DFT results

With DFT-PBEsol, we obtain for YWN3 (space group C2/m) a calculated smallest direct gap of 0.420 eV.
Calculations on the La₄PdNi(101) surface (space group P4/mcc, #124) (4.7 Å film) with DFT-r2SCAN yield a density of states within about 0.2 eV of the Fermi level of 1.281 states/eV per atom.
With PET-MAD-S 1.6 (machine-learned potential), we obtain for the Ca₅Au₂(001) surface (space group C2/c, #15) (3.8 Å film) a surface energy of 0.7 J/m2.
Calculations on BaRhPt2Ga4 (space group R-3m) with DFT-PBEsol (remark: without LO-TO splitting) yield a top optical phonon of 200 cm-1.